An O atom (neighbours Ga at 2.01 Å (which has 5 O), In at 2.16 Å (5 O), In at 2.24 Å (4 O), In at 2.34 Å (6 O); 2.62 Å from the defect) at an O vacancy (charge +2; the missing O was bonded to 2 In and 1 Ga; nearest metals In at 2.3 Å, In at 2.4 Å, Ga at 3.3 Å, In at 3.4 Å and In at 3.6 Å) in amorphous In-Ga oxide (In:Ga = 1:1) was studied in LAK ΔSCF on r2SCAN geometries (remark: not checked against measurements; a learned potential made the glass; without the cell's charged background, about 0.2 eV higher per unit of positive charge), where its O 1s XPS binding energy shift vs. the mean over O atoms in the defect-free film equals 0.83 eV.
An O atom (in C9H9O3Ru; bonded to C; O-C 1.17 Å; one of 2 alike) of the adsorbed product of the step Ru(dmbd)(CO)3 → C9H9O3Ru* + H* (Ru(dmbd)(CO)3 dissociates at a C-H bond of one of the diene's methyls; dmbd = 2,3-dimethylbutadiene) on Pt(111), with a quarter layer of O in fcc hollows (2×2) (coverage 0.94 per nm²) was studied in RPBE ΔSCF on r2SCAN+rVV10 geometries (remark: not checked against measurements; the program warned about the relaxation's electronic state; the product may have lower forms), where its vacuum-referenced O 1s BE shift (WF of the adsorbate-free surface added) from O bound to C in Ru(DMBD)(CO)3 vapor equals -2.44 eV.
Within PBEsol ΔSCF on r2SCAN+rVV10 geometries, an O atom (bonded to 6 Ti of the surface) of reacted Mo(CO)6 (split into C4MoO4 (on Ti), C (on Ti), O (on Ti) and CO (on Ti)) on clean (0001) surface of titanium (surface coverage 0.84 nm⁻²) (remark: not checked against measurements; other products may be lower) is found to have an O 1s XPS chemical shift (work function of the adsorbate-free surface added) from O bound to C in gas-phase molybdenum hexacarbonyl of -3.24 eV.
The O atom (of those within 4 Å) whose 1s level changes most at an O vacancy (charge 0) in amorphous In-Ga-Zn oxide (In:Ga:Zn = 4:2:3) was studied in HSE06 ΔSCF on r2SCAN geometries (remark: not checked against measurements; a learned potential made the glass; some sites may ionize in a larger cell; some sites include a lasting rearrangement of the glass), where its ΔE_B(O 1s) relative to the O average in the defect-free film (mean of the 4 sites coordinated to 1 In, 1 Ga and 1 Zn) equals -0.48 eV.
An O atom (bonded to 1 Ga at 1.84 Å and 2 In at 2.12 to 2.17 Å; 5.5 Å from the defect's centre; 3.4 Å into the amorphous InGaZnO4 from the other interface) at an O vacancy (charge 0; 6.5 Å into the amorphous InGaZnO4 from the interface) in a stack of a-HfO2/a-InGaZnO4 stack was studied in PBEsol ΔSCF on HSE06 geometries (remark: atoms' shifts narrowly missed their lab check; one small model of the interface), where its O 1s CLS vs. mean BE inside defect-free a-InGaZnO4 equals -0.06 eV, its O 1s initial-state shift with respect to the average binding energy in the interior of the amorphous InGaZnO4 without the defect equals -0.02 eV and its O 1s final-state shift, referenced to the mean peak position in the interior of the pristine amorphous InGaZnO4 equals -0.04 eV.
Within HSE06 ΔSCF on r2SCAN+rVV10 geometries, an O atom (in CHO2; bonded to C, and to Ga of the surface; one of 2 alike) of reacted HCOOH (split into CHO2 (on Ga) and H (on N)) on clean GaN(10-10) slab (surface coverage 1.01 nm⁻²) (remark: not checked against measurements; other products may be lower) is found to have an O 1s core-electron binding energy shift (ΔCEBE) relative to O bound to C in an isolated HCOOH molecule of -1.22 eV.
The O atom (of those within 4 Å) whose 1s level changes most at an O vacancy holding one H (charge +1) in indium gallium oxide (amorphous, 1 In per 2 Ga) was studied in LAK ΔSCF on r2SCAN geometries (remark: not checked against measurements; a learned potential made the glass; without the cell's charged background, about 0.2 eV higher per unit of positive charge; some sites aren't minima in HSE06; some sites include a lasting rearrangement of the glass), where its O 1s core-level binding energy shift relative to the O average in the defect-free film, averaged over the 11 sites bonded to 1 In and 2 Ga equals 0.24 eV.
An O atom (neighbours Ga at 1.83 Å (which has 4 O), Ga at 1.83 Å (4 O), Ga at 1.98 Å (5 O)) in amorphous Ga-Zn oxide (Ga:Zn = 5:1) (defect-free, quenched sample 7) was studied in r2SCAN ΔSCF (remark: not checked against measurements; a learned potential made the glass), where its O 1s XPS binding energy shift vs. the mean over O atoms in the defect-free film equals 0.34 eV.
Within PBEsol ΔSCF on r2SCAN geometries, Mg on In's site next to Mo on In's site in bixbyite In2O3 [Ia-3] (charge +2, on the In site with 6 O at 2.18 Å and the In site with 6 O at 2.13 to 2.23 Å, atom: O with 1 Mo at 1.82 Å and 2 In at 2.33 to 2.43 Å, 1.8 Å from the defect) (remark: such values missed their lab check) is found to have a ΔE_B(O 1s) relative to the perfect crystal of 1.42 eV.
Within PBEsol ΔSCF on r2SCAN geometries, the N_P–O_P complex in zinc blende GaP [F-43m] (charge +1, atom: O with 3 Ga at 2.01 Å, part of the defect) (remark: such values missed their lab check; one k-point can split like atoms by about 0.3 eV) is found to have an O 1s XPS chemical shift vs. O on the P site (q = +1) of -0.03 eV.
An O atom (bonded to 1 O at 1.45 Å, 1 Zn at 2.06 Å and 2 In at 2.24 to 2.27 Å; 3.5 Å from the defect's centre; 5.2 Å into the amorphous InGaZn4O7 from the interface) at interstitial O (charge 0; 2.5 Å into the amorphous InGaZn4O7 from the interface) in a stack of a-Al2O3/a-InGaZn4O7 stack was studied in HSE06 ΔSCF (remark: atoms' shifts narrowly missed their lab check; one small model of the interface; includes a wider rearrangement of the stack; atoms move off their sites), where its O 1s core-level shift relative to the same atom in the defect-free structure equals 3.00 eV.
Within r2SCAN ΔSCF on r2SCAN+rVV10 geometries, an O atom (bonded to H and C) of intact adsorbed tBuCOOH on clean (0001) surface of cobalt (surface coverage 1.19 nm⁻²) (remark: not checked against measurements) is found to have a core-level O 1s binding-energy shift (relative to O bonded to H and C in gaseous tBuCOOH, after adding the adsorbate-free surface's work function) of -1.21 eV, an initial-state part of the O 1s shift (relative to O bonded to H and C in gaseous tBuCOOH, after adding the adsorbate-free surface's work function) of 1.87 eV and a final-state (screening) part of the O 1s shift (relative to O bonded to H and C in gaseous tBuCOOH, after adding the adsorbate-free surface's work function) of -3.08 eV.
Within r2SCAN ΔSCF, Sb on Al's site in rhombohedral LaAlO3 [R-3c] (charge +2, atom: O with 1 Al at 1.93 Å, 1 Sb at 1.95 Å and 4 La at 2.54 to 3.04 Å, 1.9 Å from the defect) (remark: such values missed their lab check) is found to have a ΔE_B(O 1s) relative to the perfect crystal of 1.18 eV, an O 1s initial-state CLS vs. defect-free bulk of 1.27 eV and a core-hole screening component of the oxygen 1s XPS chemical shift vs. the defect-free crystal of -0.09 eV.
An O atom (bonded to 2 O at 1.40 to 1.41 Å with an angle of 107°; bonded to the added O; 6.2 Å into the amorphous InGaZnO4 from the other interface) at interstitial O (charge +2; 6.2 Å into the amorphous InGaZnO4 from the interface) in a stack of a-SiO2/a-InGaZnO4 stack was studied in HSE06 ΔSCF (remark: atoms' shifts narrowly missed their lab check; one small model of the interface; includes a wider rearrangement of the stack; an unsure alignment; atoms move off their sites), where its O 1s core-level shift relative to the same atom in the defect-free structure equals 5.67 eV.
An O atom (bonded to 1 H at 0.96 Å and 2 Hf at 2.15 to 2.25 Å; bonded to the added H; 1.0 Å into the amorphous HfO2 from the interface) at an O vacancy with added NH (charge +6; 0.7 Å into the amorphous In3GaZn2O8 from the interface) in a stack of a-HfO2/a-In3GaZn2O8 stack was studied in r2SCAN ΔSCF on HSE06 geometries (remark: atoms' shifts narrowly missed their lab check; one small model of the interface; includes a wider rearrangement of the stack; atoms move off their sites; the passivant doesn't stay bonded at the defect; a lower structure may be missing), where its O 1s CLS vs. mean BE inside defect-free a-HfO2 equals 2.26 eV.
An O atom (bonded to 1 P at 1.70 Å and 2 Al at 1.93 to 1.94 Å; bonded to the added P; 0.9 Å into the amorphous Al2O3 from the interface) at P on In's site (charge 0; 0.4 Å into the InP from the interface) in a stack of Al2O3/In-terminated InP(001) was studied in HSE06 ΔSCF (remark: atoms' shifts narrowly missed their lab check; one small model of the interface; this charge may be bound only by the small cell), where its O 1s core-level shift relative to the same atom in the defect-free structure equals 1.26 eV.
Within PBEsol ΔSCF on HSE06 geometries, an added O atom (bonded to 1 H at 0.98 Å and 1 Si at 1.64 Å with an angle of 115°; 0.6 Å into the amorphous HfO2 from the interface) at a Si dangling bond (backed by two Si and one O) with added OH (charge 0; 0.4 Å into the amorphous HfO2 from the interface) in a stack of HfO2/Si(001) (remark: atoms' shifts narrowly missed their lab check; one small model of the interface) is found to have an O 1s CLS vs. mean BE inside defect-free a-HfO2 of 1.03 eV, an O 1s initial-state shift with respect to the average binding energy in the interior of the amorphous HfO2 without the defect of 0.39 eV and an O 1s final-state shift, referenced to the mean peak position in the interior of the pristine amorphous HfO2 of 0.64 eV.
Within PBEsol ΔSCF on HSE06 geometries, an O atom (bonded to 3 Al at 1.87 to 1.90 Å; 5.0 Å from the defect's centre; 4.5 Å into the amorphous Al2O3 from the other interface) at an O vacancy (charge +2; 6.7 Å into the amorphous Al2O3 from the interface) in a stack of Al2O3 on Si(001) (remark: atoms' shifts narrowly missed their lab check; one small model of the interface; includes a wider rearrangement of the stack; atoms move off their sites; a final state kept from drawing electrons into an empty level) is found to have an O 1s core-level shift relative to the same atom in the defect-free structure of 2.27 eV, an O 1s initial-state shift referenced to the same atom without the defect of 2.51 eV and a final-state term of ΔE_B(O 1s) relative to the same atom in the defect-free model of -0.24 eV.
An O atom (bonded to H and P; one of 2 alike) of intact adsorbed BuPO3H2 on clean (110) surface of molybdenum (surface coverage 0.65 nm⁻²) was studied in RPBE ΔSCF on r2SCAN+rVV10 geometries (remark: not checked against measurements), where its core-level O 1s binding-energy shift (relative to O bonded to H and P in gaseous BuPO3H2, after adding the adsorbate-free surface's work function) equals -1.69 eV.
Within r2SCAN ΔSCF, an O atom (of a hydroxyl; neighbours Ga at 1.84 Å (which has 4 O), Zn at 2.00 Å (4 O); H at 0.973 Å; 0.97 Å from the defect) at interstitial H (charge +1; as a hydroxyl; nearest metals Ga at 2.5 Å, Zn at 2.6 Å, Ga at 3.2 Å, Zn at 3.3 Å and Ga at 3.3 Å) in gallium zinc oxide (amorphous, 2 Ga per 1 Zn) (remark: a learned potential made the glass; includes a lasting rearrangement of the glass; without the cell's charged background, about 0.2 eV higher per unit of positive charge) is found to have an O 1s XPS binding energy shift vs. the mean over O atoms in the defect-free film of 1.50 eV.
Within HSE06 ΔSCF on r2SCAN geometries, the N_O–H_i complex in tetragonal SnO (charge 0, atom: O with 4 Sn at 2.10 to 2.26 Å, 4.0 Å from the defect) (remark: such values missed their lab check) is found to have a ΔE_B(O 1s) relative to the perfect crystal of 0.35 eV.
An O atom (bonded to O and 2 Hf of the surface) of adsorbed atomic O on HfO2(-111) (monoclinic, clean surface) (surface coverage 0.76 nm⁻²) was studied in r2SCAN ΔSCF on r2SCAN+rVV10 geometries (remark: not checked against measurements; less sure, as electrons probably drifted into a level that the hole pulls down), where its XPS chemical shift of O 1s vs. O bonded to 2 H in H2O(g) equals -2.15 eV and its O 1s core-level shift minus its initial-state part, relative to O bonded to 2 H in gas-phase H2O equals -4.12 eV.
An O atom (bonded to 1 H at 1.01 Å, 1 Al at 1.88 Å and 2 Hf at 2.33 to 2.47 Å; bonded to the added H; 1.1 Å into the amorphous HfO2 from the interface) at interstitial H (charge +1; 0.7 Å into the amorphous HfO2 from the interface) in a stack of a-HfO2/a-Al2O3 stack was studied in PBEsol ΔSCF on HSE06 geometries (remark: atoms' shifts narrowly missed their lab check; one small model of the interface; includes a wider rearrangement of the stack), where its O 1s CLS vs. mean BE inside defect-free a-HfO2 equals 1.85 eV, its O 1s initial-state shift with respect to the average binding energy in the interior of the amorphous HfO2 without the defect equals 1.06 eV and its O 1s final-state shift, referenced to the mean peak position in the interior of the pristine amorphous HfO2 equals 0.79 eV.
Within HSE06 ΔSCF on HSE06+D3(BJ) geometries, an O atom (bonded to 2 Hf at 1.91 to 1.97 Å with an angle of 122°; 2.3 Å from the defect's centre; 1.2 Å into the amorphous HfO2 from the interface) at an O vacancy (charge +2; 3.1 Å into the amorphous HfO2 from the interface) in a stack of amorphous HfO2/monolayer MoS2 stack (remark: atoms' shifts narrowly missed their lab check; one small model of the interface) is found to have an O 1s CLS vs. mean BE inside defect-free a-HfO2 of -0.02 eV.